Calculated properties

crystal & space group & theory & result \\
\hline
V$_6$WRu & Amm2 & DFT-r2SCAN & mean Bader basin volume (V) 11.4 Å³; mean Bader basin volume (W) 19.8 Å³; mean Bader basin volume (Ru) 19.8 Å³ \\
Ca2CuAs2 & C2/m & DFT-r2SCAN & mean Bader basin volume (Ca) 14.4 Å³; mean Bader basin volume (Cu) 18.0 Å³; mean Bader basin volume (As) 31.8 Å³ \\